At the r2SCAN level, Ba$_{6}$Ca$_{2}$RuIr$_{3}$O$_{18}$ (Cm, no. 8) shows a √⟨u_a²⟩ of Ba at 298 K of 0.098 angstrom, a root-mean-square displacement of barium atoms along b at 298 K of 0.096 angstrom, a r.m.s. amplitude of thermal vibration of Ba along the c-axis at T = 298 K of 0.115 angstrom, a √⟨u_a²⟩ of Ca at 298 K of 0.073 angstrom, a root-mean-square displacement of calcium atoms along b at 298 K of 0.073 angstrom and a r.m.s. amplitude of thermal vibration of Ca along the c-axis at T = 298 K of 0.076 angstrom.
At the r2SCAN+rVV10 level, Sr$_{2}$AuP (P2$_{1}$/m, no. 11) shows a √⟨u_a²⟩ of Sr at 298 K of 0.105 angstrom, a root-mean-square displacement of strontium atoms along b at 298 K of 0.103 angstrom, a r.m.s. amplitude of thermal vibration of Sr along the c-axis at T = 298 K of 0.102 angstrom, a √⟨u_a²⟩ of Au at 298 K of 0.117 angstrom, a root-mean-square displacement of gold atoms along b at 298 K of 0.127 angstrom and a r.m.s. amplitude of thermal vibration of Au along the c-axis at T = 298 K of 0.105 angstrom.
According to r2SCAN+rVV10, MgInAlTe$_{4}$ (I$\bar{4}$, no. 82) has a r.m.s. amplitude of thermal vibration of Mg along the c-axis at T = 298 K of 0.144 angstrom, a root mean square atomic displacement (Mg, ⊥ c, 298 K) of 0.132 angstrom, a r.m.s. amplitude of thermal vibration of In along the c-axis at T = 298 K of 0.120 angstrom, a root mean square atomic displacement (In, ⊥ c, 298 K) of 0.132 angstrom, a r.m.s. amplitude of thermal vibration of Al along the c-axis at T = 298 K of 0.118 angstrom and a root mean square atomic displacement (Al, ⊥ c, 298 K) of 0.119 angstrom.
At the r2SCAN level, IrSbP (P21/c) shows a √⟨u_a²⟩ of Ir at 298 K of 0.050 angstrom, a root-mean-square displacement of iridium atoms along b at 298 K of 0.050 angstrom, a r.m.s. amplitude of thermal vibration of Ir along the c-axis at T = 298 K of 0.050 angstrom, a √⟨u_a²⟩ of Sb at 298 K of 0.058 angstrom, a root-mean-square displacement of antimony atoms along b at 298 K of 0.056 angstrom and a r.m.s. amplitude of thermal vibration of Sb along the c-axis at T = 298 K of 0.058 angstrom.
At the r2SCAN+rVV10 level, LiGaI$_{3}$ (P2$_{1}$/m, no. 11) shows a √⟨u_a²⟩ of Li at 298 K of 0.230 angstrom, a root-mean-square displacement of lithium atoms along b at 298 K of 0.269 angstrom, a r.m.s. amplitude of thermal vibration of Li along the c-axis at T = 298 K of 0.222 angstrom, a √⟨u_a²⟩ of Ga at 298 K of 0.142 angstrom, a root-mean-square displacement of gallium atoms along b at 298 K of 0.146 angstrom and a r.m.s. amplitude of thermal vibration of Ga along the c-axis at T = 298 K of 0.133 angstrom.
At the r2SCAN+U level, FeCrIrO$_{6}$ (P$\bar{3}$1c, no. 163) shows a r.m.s. amplitude of thermal vibration of O along the c-axis at T = 298 K of 0.076 angstrom and a root mean square atomic displacement (O, ⊥ c, 298 K) of 0.069 angstrom.
At the r2SCAN level, GaTaO$_{4}$ (Pna2$_{1}$, no. 33) shows a √⟨u_a²⟩ of O at 298 K of 0.072 angstrom, a root-mean-square displacement of oxygen atoms along b at 298 K of 0.072 angstrom and a r.m.s. amplitude of thermal vibration of O along the c-axis at T = 298 K of 0.069 angstrom.
At the r2SCAN level, BiGaSeO$_{6}$ (P$\bar{3}$1c, no. 163) shows a r.m.s. amplitude of thermal vibration of Bi along the c-axis at T = 298 K of 0.076 angstrom, a root mean square atomic displacement (Bi, ⊥ c, 298 K) of 0.081 angstrom, a r.m.s. amplitude of thermal vibration of Ga along the c-axis at T = 298 K of 0.082 angstrom, a root mean square atomic displacement (Ga, ⊥ c, 298 K) of 0.062 angstrom, a r.m.s. amplitude of thermal vibration of Se along the c-axis at T = 298 K of 0.065 angstrom and a root mean square atomic displacement (Se, ⊥ c, 298 K) of 0.056 angstrom.
At the r2SCAN level, LaTeF (P6$_{3}$/mmc, no. 194) shows a r.m.s. amplitude of thermal vibration of La along the c-axis at T = 298 K of 0.090 angstrom, a root mean square atomic displacement (La, ⊥ c, 298 K) of 0.079 angstrom, a r.m.s. amplitude of thermal vibration of Te along the c-axis at T = 298 K of 0.083 angstrom, a root mean square atomic displacement (Te, ⊥ c, 298 K) of 0.094 angstrom, a r.m.s. amplitude of thermal vibration of F along the c-axis at T = 298 K of 0.108 angstrom and a root mean square atomic displacement (F, ⊥ c, 298 K) of 0.097 angstrom.
At the r2SCAN+U level, fayalite (Fe$_{2}$SiO$_{4}$) shows a √⟨u_a²⟩ of O at 298 K of 0.089 angstrom, a root-mean-square displacement of oxygen atoms along b at 298 K of 0.089 angstrom and a r.m.s. amplitude of thermal vibration of O along the c-axis at T = 298 K of 0.076 angstrom.
According to r2SCAN, NpPS$_{4}$ (I4$_{1}$/acd, no. 142) has a r.m.s. amplitude of thermal vibration of Np along the c-axis at T = 298 K of 0.094 angstrom, a root mean square atomic displacement (Np, ⊥ c, 298 K) of 0.103 angstrom, a r.m.s. amplitude of thermal vibration of P along the c-axis at T = 298 K of 0.089 angstrom, a root mean square atomic displacement (P, ⊥ c, 298 K) of 0.102 angstrom, a r.m.s. amplitude of thermal vibration of S along the c-axis at T = 298 K of 0.111 angstrom and a root mean square atomic displacement (S, ⊥ c, 298 K) of 0.117 angstrom.
According to r2SCAN, Ba2Cu3O5 (Cmmm) has a √⟨u_a²⟩ of Ba at 298 K of 0.076 angstrom, a root-mean-square displacement of barium atoms along b at 298 K of 0.085 angstrom, a r.m.s. amplitude of thermal vibration of Ba along the c-axis at T = 298 K of 0.083 angstrom, a √⟨u_a²⟩ of Cu at 298 K of 0.067 angstrom, a root-mean-square displacement of copper atoms along b at 298 K of 0.063 angstrom and a r.m.s. amplitude of thermal vibration of Cu along the c-axis at T = 298 K of 0.097 angstrom.
At the r2SCAN+U level, K$_{5}$NaCe$_{2}$(SO$_{4}$)$_{6}$ (C2/m, no. 12) shows a √⟨u_a²⟩ of O at 298 K of 0.119 angstrom, a root-mean-square displacement of oxygen atoms along b at 298 K of 0.122 angstrom and a r.m.s. amplitude of thermal vibration of O along the c-axis at T = 298 K of 0.128 angstrom.
According to r2SCAN, Na2Zn(SO4)2·4H2O (P21/c) has a √⟨u_a²⟩ of O at 298 K of 0.124 angstrom, a root-mean-square displacement of oxygen atoms along b at 298 K of 0.128 angstrom and a r.m.s. amplitude of thermal vibration of O along the c-axis at T = 298 K of 0.127 angstrom.
At the r2SCAN level, α-LaB$_{3}$O$_{6}$ shows a √⟨u_a²⟩ of O at 298 K of 0.093 angstrom, a root-mean-square displacement of oxygen atoms along b at 298 K of 0.085 angstrom and a r.m.s. amplitude of thermal vibration of O along the c-axis at T = 298 K of 0.104 angstrom.
According to r2SCAN, HfH$_{2}$S (R3m, no. 160) has a r.m.s. amplitude of thermal vibration of Hf along the c-axis at T = 298 K of 0.057 angstrom, a root mean square atomic displacement (Hf, ⊥ c, 298 K) of 0.057 angstrom, a r.m.s. amplitude of thermal vibration of H along the c-axis at T = 298 K of 0.146 angstrom, a root mean square atomic displacement (H, ⊥ c, 298 K) of 0.128 angstrom, a r.m.s. amplitude of thermal vibration of S along the c-axis at T = 298 K of 0.058 angstrom and a root mean square atomic displacement (S, ⊥ c, 298 K) of 0.069 angstrom.
At the r2SCAN level, Ag2CdGeS4 (Pmn21) shows a √⟨u_a²⟩ of Ge at 298 K of 0.105 angstrom, a root-mean-square displacement of germanium atoms along b at 298 K of 0.110 angstrom, a r.m.s. amplitude of thermal vibration of Ge along the c-axis at T = 298 K of 0.107 angstrom, a √⟨u_a²⟩ of S at 298 K of 0.134 angstrom, a root-mean-square displacement of sulfur atoms along b at 298 K of 0.127 angstrom and a r.m.s. amplitude of thermal vibration of S along the c-axis at T = 298 K of 0.127 angstrom.
At the r2SCAN+U level, Nd$_{2}$Co(SO$_{4}$)$_{2}$(TeO$_{3}$)$_{2}$ (P$\bar{1}$, no. 2) shows a √⟨u_a²⟩ of Nd at 298 K of 0.090 angstrom, a root-mean-square displacement of neodymium atoms along b at 298 K of 0.087 angstrom, a r.m.s. amplitude of thermal vibration of Nd along the c-axis at T = 298 K of 0.087 angstrom, a √⟨u_a²⟩ of Co at 298 K of 0.084 angstrom, a root-mean-square displacement of cobalt atoms along b at 298 K of 0.098 angstrom and a r.m.s. amplitude of thermal vibration of Co along the c-axis at T = 298 K of 0.086 angstrom.
At the r2SCAN level, Ba$_{3}$ZnNb$_{2}$O$_{9}$ (P$\bar{3}$m1, no. 164) shows a r.m.s. amplitude of thermal vibration of Ba along the c-axis at T = 298 K of 0.078 angstrom, a root mean square atomic displacement (Ba, ⊥ c, 298 K) of 0.079 angstrom, a r.m.s. amplitude of thermal vibration of Zn along the c-axis at T = 298 K of 0.080 angstrom, a root mean square atomic displacement (Zn, ⊥ c, 298 K) of 0.080 angstrom, a r.m.s. amplitude of thermal vibration of Nb along the c-axis at T = 298 K of 0.055 angstrom and a root mean square atomic displacement (Nb, ⊥ c, 298 K) of 0.059 angstrom.
According to r2SCAN+rVV10, Na₃HoCl₆ (P2₁/c, monoclinic) has a √⟨u_a²⟩ of Cl at 298 K of 0.165 angstrom, a root-mean-square displacement of chlorine atoms along b at 298 K of 0.156 angstrom and a r.m.s. amplitude of thermal vibration of Cl along the c-axis at T = 298 K of 0.174 angstrom.
At the r2SCAN+U level, MnScIrO6 (P-31c) shows a r.m.s. amplitude of thermal vibration of Mn along the c-axis at T = 298 K of 0.059 angstrom, a root mean square atomic displacement (Mn, ⊥ c, 298 K) of 0.059 angstrom, a r.m.s. amplitude of thermal vibration of Sc along the c-axis at T = 298 K of 0.089 angstrom, a root mean square atomic displacement (Sc, ⊥ c, 298 K) of 0.065 angstrom, a r.m.s. amplitude of thermal vibration of Ir along the c-axis at T = 298 K of 0.054 angstrom and a root mean square atomic displacement (Ir, ⊥ c, 298 K) of 0.051 angstrom.
According to r2SCAN, Y$_{2}$WO$_{6}$ (P2$_{1}$2$_{1}$2$_{1}$, no. 19) has a √⟨u_a²⟩ of Y at 298 K of 0.070 angstrom, a root-mean-square displacement of yttrium atoms along b at 298 K of 0.069 angstrom, a r.m.s. amplitude of thermal vibration of Y along the c-axis at T = 298 K of 0.070 angstrom, a √⟨u_a²⟩ of W at 298 K of 0.061 angstrom, a root-mean-square displacement of tungsten atoms along b at 298 K of 0.061 angstrom and a r.m.s. amplitude of thermal vibration of W along the c-axis at T = 298 K of 0.060 angstrom.
According to r2SCAN, Sr₂ThH₈ (Immm, orthorhombic) has a √⟨u_a²⟩ of H at 298 K of 0.156 angstrom, a root-mean-square displacement of hydrogen atoms along b at 298 K of 0.158 angstrom and a r.m.s. amplitude of thermal vibration of H along the c-axis at T = 298 K of 0.159 angstrom.
According to r2SCAN, lithiotantite (LiTa$_{3}$O$_{8}$) has a √⟨u_a²⟩ of Li at 298 K of 0.154 angstrom, a root-mean-square displacement of lithium atoms along b at 298 K of 0.120 angstrom, a r.m.s. amplitude of thermal vibration of Li along the c-axis at T = 298 K of 0.142 angstrom, a √⟨u_a²⟩ of Ta at 298 K of 0.062 angstrom, a root-mean-square displacement of tantalum atoms along b at 298 K of 0.062 angstrom and a r.m.s. amplitude of thermal vibration of Ta along the c-axis at T = 298 K of 0.062 angstrom.